Computed values

| compound | symmetry | case | method | remark | surface energy γ [J m⁻²] | measured |
|---|---|---|---|---|---|---|
| MnCo2 (0001) | P-3m1, No. 164 | film 11.9 angstroms in thickness | GGA-PBEsol | doubtful | 2.60 | - |
| CoFe (1 1 0) | Pm-3m, No. 221 | film 11.6 angstroms in thickness | GGA-PBEsol | doubtful: the cells may differ in a second way, such as a distortion that only some of them made, so their differences needn't come from the stated change | 1.50 | - |
| FeMoSi2 | P21 | (001) surface, 14.0 Å film | GGA-PBE | doubtful: it includes the strain energy of another functional's geometry | 2.38 | - |
| iridium (0 0 1) | - | film 11.5 angstroms in thickness | r²SCAN | - | 3.08 | - |
| rhombohedral lanthanum aluminum oxide (11-20) | - | film 10.8 angstroms in thickness | GGA-PBE | - | 1.18 | - |
| cubic thallous iodide (1 1 0) | - | film 11.9 angstroms in thickness | DFT-LDA | doubtful: it includes the strain energy of another functional's geometry | 0.19 | - |
| Sr2PdZnSi6 | Cm | (010) surface, 6.6 Å film | PET-OMat-S (machine-learned potential) | - | 0.62 | - |
| MgCd2S2Se (11-20) | P3m1, No. 156 | film 4.2 angstroms in thickness | PET-OMat-S (machine-learned potential) | - | 0.31 | - |
| oP10-iron tetraboride (0 0 1) | - | film 9.0 angstroms in thickness | GGA-PBE | doubtful | 2.48 | - |
| In2AlP3 (11-20) | P3m1, No. 156 | film 6.1 angstroms in thickness | GGA-PBEsol | - | 0.80 | - |
| TiNbC2 (11-20) | R-3m, No. 166 | film 9.3 angstroms in thickness | PET-OMAD-S (machine-learned potential) | - | 3.67 | - |
| GeSiO4 | P21/c | (010) surface, 8.6 Å film | PET-OMAD-S (machine-learned potential) | - | 1.13 | - |
| MoCrSi2 (0 0 1) | P21, No. 4 | film 4.7 angstroms in thickness | DFT-LDA | doubtful: it includes the strain energy of another functional's geometry | 2.61 | - |
| niobium metal (1 1 0) | - | film 14.0 angstroms in thickness | GGA-PBEsol | doubtful: it includes the strain energy of another functional's geometry | 2.44 | Nb (Im-3m): mean surface energy 2.1 J/m² (high temperature, printed temperature unit doubtful) |
| ordered In0.4Ga0.6Sb (1 0 0) | Imm2, No. 44 | film 8.9 angstroms in thickness | MACE-MPA-0 (machine-learned potential) | - | 0.40 | - |
| aluminium oxide (11-20) | R-3, No. 148 | film 7.3 angstroms in thickness | PBE+D3(BJ) | doubtful: it includes the strain energy of another functional's geometry | 2.06 | Al2O3 (phase not stated): mean surface energy 0.905 J/m² (polycrystal) |
| tungsten (1 1 1) | - | film 10.9 angstroms in thickness | WC | doubtful: it includes the strain energy of another functional's geometry | 3.77 | W (Im-3m): mean surface energy 2.9 J/m² (crystal-vapor) |
| HfMoCN (11-20) | P3m1, No. 156 | film 7.4 angstroms in thickness | DFT-LDA | doubtful: it includes the strain energy of another functional's geometry | 3.22 | - |
| MnCoSi (0 0 1) | Pnma, No. 62 | film 6.8 angstroms in thickness | MACE-MPA-0 (machine-learned potential) | - | 2.21 | - |
| In3PAs2 | Imm2 | (010) surface, 19.2 Å film | PET-OMat-S (machine-learned potential) | - | 0.45 | - |
| V2W3 (1 1 0) | C2/m, No. 12 | film 4.1 angstroms in thickness | optB88-vdW | doubtful: it includes the strain energy of another functional's geometry | 3.39 | - |
| W5Mo2 | C2/m | (110) surface, 4.3 Å film | vdW-DF-C09 | doubtful: it includes the strain energy of another functional's geometry | 3.93 | - |
| B2 iron monoaluminide (1 1 0) | - | film 4.0 angstroms in thickness | GGA-PBEsol | - | 2.02 | - |
| AgCuAl3 (11-20) | P3m1, No. 156 | film 4.2 angstroms in thickness | GGA-PBEsol | - | 0.99 | - |